Calculated properties

[PBEsol on r²SCAN geometries] hexagonal tantalum nitride (TaN) [P-62m, no. 189], vacancy-mediated migration of Ag, Ta-site substitutional–vacancy pair, vacancy also on the Ta site (remark: not checked against measurements; activation energies built on it missed their lab check): migration energy along [001] = 4.43 eV, upper limit on the migration energy for diffusion in all three dimensions = 5.90 eV, highest saddle-point energy for solute jumps, relative to the most stable solute–vacancy pair = 4.19 eV
[PBEsol on r²SCAN geometries] tetragonal niobium trialuminide (NbAl3) [I4/mmm, no. 139], vacancy-mediated migration of Os, Al-site substitutional–vacancy pair, vacancy also on the Al site (remark: not checked against measurements; activation energies built on it missed their lab check): migration energy in the (001) plane = 1.25 eV, upper limit on the migration energy for diffusion in all three dimensions = 1.59 eV, highest saddle-point energy for solute jumps, relative to the most stable solute–vacancy pair = 1.25 eV